When single-layer GaS on top of polar single-layer α-In2Se3 (2×2 on √3×√3 cells, rotated by 30°, the polar layer strained to fit, as the polar layer's dipole switches from away from GaS to toward it) is calculated with optB86b-vdW (remark: not checked against measurements), the area-normalized energy change is 0.57 meV Å⁻², the change in the vacuum-to-vacuum electrostatic potential difference, Δ(φ_above − φ_below) is 2.158 V and the change in the site-averaged electrostatic potential difference (GaS minus polar layer) is 1.041 V.
We ran optB86b-vdW on a HfS2 monolayer on a polar CuInP2S6 monolayer (√3×√3 on 1×1 cells, rotated by 30°, the polar layer strained to fit, as the polar layer's dipole switches from away from HfS2 to toward it) (remark: not checked against measurements) and found that its area-normalized energy change is -1.60 meV Å⁻², its change in the vacuum-to-vacuum electrostatic potential difference, Δ(φ_above − φ_below) is 0.905 V, its variation of the valence band offset (VBO), taken as the edge of HfS2 minus that of the polar layer is -0.438 eV, its shift of the HfS2 conduction band minimum relative to that of the polar layer is -0.505 eV and its change in the site-averaged electrostatic potential difference (HfS2 minus polar layer) is 0.488 V.
When the PtSe2/Ga2S3 heterobilayer with polar α-In2Se3-type Ga2S3 (1×1 on 1×1 supercell, polar layer strained to match, on reversing its polarization from pointing away from PtSe2 to pointing toward it) is calculated with r²SCAN+rVV10 (remark: not checked against measurements), the area-normalized energy change is 1.21 meV Å⁻², the change in the vacuum-to-vacuum electrostatic potential difference, Δ(φ_above − φ_below) is 2.875 V, the variation of the valence band offset (VBO), taken as the edge of PtSe2 minus that of the polar layer is -1.393 eV, the shift of the PtSe2 conduction band minimum relative to that of the polar layer is -1.430 eV and the change in the site-averaged electrostatic potential difference (PtSe2 minus polar layer) is 1.373 V.
When the SnS2/Ga2Se3 heterobilayer with polar α-In2Se3-type Ga2Se3 (1×1 on 1×1 supercell, polar layer strained to match, on reversing its polarization from pointing away from SnS2 to pointing toward it) is calculated with r²SCAN+rVV10 (remark: not checked against measurements; rough, as the gap is nearly or fully closed), the area-normalized energy change is 0.12 meV Å⁻², the shift of the SnS2 conduction band minimum relative to that of the polar layer is -0.960 eV and the change in the site-averaged electrostatic potential difference (SnS2 minus polar layer) is 0.953 V.
When a MoS2 monolayer on a polar CuInP2S6 monolayer (2×2 on 1×1 supercell, polar layer strained to match, on reversing its polarization from pointing away from MoS2 to pointing toward it) is calculated with rev-vdW-DF2 (remark: not checked against measurements), the area-normalized energy change is -1.53 meV Å⁻², the change in the vacuum-to-vacuum electrostatic potential difference, Δ(φ_above − φ_below) is 0.821 V, the variation of the valence band offset (VBO), taken as the edge of MoS2 minus that of the polar layer is -0.369 eV, the shift of the MoS2 conduction band minimum relative to that of the polar layer is -0.450 eV and the change in the site-averaged electrostatic potential difference (MoS2 minus polar layer) is 0.395 V.
When a BN monolayer on a polar CuBiP2Se6 monolayer (√7×√7 on 1×1 cells, rotated by 19°, the polar layer strained to fit, as the polar layer's dipole switches from away from BN to toward it) is calculated with rev-vdW-DF2 (remark: not checked against measurements), the area-normalized energy change is -0.69 meV Å⁻², the change in the vacuum-to-vacuum electrostatic potential difference, Δ(φ_above − φ_below) is 0.606 V, the variation of the valence band offset (VBO), taken as the edge of BN minus that of the polar layer is -0.281 eV, the shift of the BN conduction band minimum relative to that of the polar layer is -0.359 eV and the change in the site-averaged electrostatic potential difference (BN minus polar layer) is 0.312 V.
We ran rev-vdW-DF2 on the MoSe2/Ga2Se3 heterobilayer with polar α-In2Se3-type Ga2Se3 (2×2 on √3×√3 cells, rotated by 30°, the polar layer strained to fit, as the polar layer's dipole switches from away from MoSe2 to toward it) (remark: not checked against measurements) and found that its area-normalized energy change is 1.19 meV Å⁻², its change in the vacuum-to-vacuum electrostatic potential difference, Δ(φ_above − φ_below) is 2.067 V and its change in the site-averaged electrostatic potential difference (MoSe2 minus polar layer) is 0.975 V.
When monolayer MoS2 on a polar monolayer of CuGaP2Se6 (2×2 on 1×1 cells, the polar layer strained to fit, as the polar layer's dipole switches from away from MoS2 to toward it) is calculated with rev-vdW-DF2 (remark: not checked against measurements), the area-normalized energy change is -1.66 meV Å⁻², the change in the vacuum-to-vacuum electrostatic potential difference, Δ(φ_above − φ_below) is 0.573 V, the shift of the MoS2 conduction band minimum relative to that of the polar layer is -0.296 eV and the change in the site-averaged electrostatic potential difference (MoS2 minus polar layer) is 0.244 V.
When monolayer PtS2 on a polar monolayer of α-In2Se3 (2×2 on √3×√3 cells, rotated by 30°, the polar layer strained to fit, as the polar layer's dipole switches from away from PtS2 to toward it) is calculated with r²SCAN+rVV10 (remark: not checked against measurements), the area-normalized energy change is 0.61 meV Å⁻², the change in the vacuum-to-vacuum electrostatic potential difference, Δ(φ_above − φ_below) is 2.617 V and the change in the site-averaged electrostatic potential difference (PtS2 minus polar layer) is 1.284 V.